Computed values

According to r²SCAN+rVV10, rhombohedral NaLuS2(10-14) on top of rhombohedral KLuS2(10-11), fit 2 has a separation work of 0.460 J/m^2, a smallest cross-interface atomic separation of 2.64 Å and a potential step due to the interface dipole of 0.595 eV. According to r²SCAN+rVV10, trigonal MgCl2(0001) on top of orthorhombic Zn2SnO4(101) [spinel (111)] has a separation work of 0.418 J/m^2, a smallest cross-interface atomic separation of 2.28 Å and a potential step due to the interface dipole of -0.742 eV. At the r²SCAN+rVV10 level, cubic TbHg(100) on top of cubic LiCl(100) (remark: this method failed a lab check: work of separation) shows a separation work of 0.941 J/m^2. According to r²SCAN+rVV10, cubic BaS(100) on top of tetragonal CdZnTe2(001) [zincblende (100)] has a separation work of 0.673 J/m^2, a smallest cross-interface atomic separation of 2.32 Å and a potential step due to the interface dipole of -1.60 eV. According to r²SCAN+rVV10, cubic ZnS(110) on top of cubic CuCl(110) has a separation work of 0.869 J/m^2, a smallest cross-interface atomic separation of 2.18 Å and a potential step due to the interface dipole of -0.0461 eV. According to r²SCAN+rVV10, cubic TiN(100) on top of hexagonal Ti(0001), fit 2 has a separation work of 3.37 J/m^2, a smallest cross-interface atomic separation of 2.05 Å and a Φ(TiN) − Φ(Ti) of -1.82 eV. According to r²SCAN+rVV10, orthorhombic BaPd(010) on top of tetragonal V8N(100) has a separation work of 1.93 J/m^2, a smallest cross-interface atomic separation of 2.42 Å and a Φ(BaPd) − Φ(V8N) of -2.72 eV. According to r²SCAN+rVV10, cubic GaAs(110) on top of tetragonal AlInAs2(100) [zincblende (110)] has a separation work of 1.74 J/m^2, a smallest cross-interface atomic separation of 2.46 Å and a potential step due to the interface dipole of 0.0133 eV. According to r²SCAN+rVV10, tetragonal BiOCl(001) on top of zinc-blende ZnTe(100) has a separation work of 0.201 J/m^2, a smallest cross-interface atomic separation of 3.22 Å and a potential step due to the interface dipole of -0.353 eV. At the r²SCAN+rVV10 level, rock-salt KF(100) on top of orthorhombic SrCO3(101) shows a separation work of 0.594 J/m^2, a smallest cross-interface atomic separation of 2.43 Å and a potential step due to the interface dipole of -0.839 eV. As measured, Ni on BeO has a work of adhesion of 0.965 J/m² (liquid metal, sessile drop). At the r²SCAN+rVV10 level, Ni(111)/BeO(10−10) (remark: this method failed a lab check: a work of adhesion's change between two substrates) shows an ideal work of separation (W_sep) of 0.940 J/m^2, a work of adhesion (lesser of the work of separation and twice the metal surface energy) of 0.944 J/m^2 and a contact angle (CA) of 128 deg. At the r²SCAN+rVV10 level, fcc Au(111) on top of trigonal CaO2H2(0001) (remark: this method failed a lab check: work of separation) shows a separation work of 0.428 J/m^2. At the r²SCAN+rVV10 level, P-421m AgYTe2(001) on P42/nmc HfO2(001) shows a separation work of 0.677 J/m^2, a smallest cross-interface atomic separation of 2.28 Å and a potential step due to the interface dipole of -0.0167 eV. According to r²SCAN+rVV10, hexagonal AlN(10-10) on top of zircon-type TbVO4(110) has a separation work of 1.80 J/m^2, a smallest cross-interface atomic separation of 1.76 Å and a potential step due to the interface dipole of 0.334 eV. At the r²SCAN+rVV10 level, cubic Co2MnSi(110) on top of orthorhombic CaTiO3(001) (remark: this method failed a lab check: work of separation) shows a separation work of 1.36 J/m^2. At the r²SCAN+rVV10 level, cubic ZnS(110) on top of M'-GdTaO4(010) shows a separation work of 0.579 J/m^2, a smallest cross-interface atomic separation of 2.06 Å and a potential step due to the interface dipole of 0.600 eV.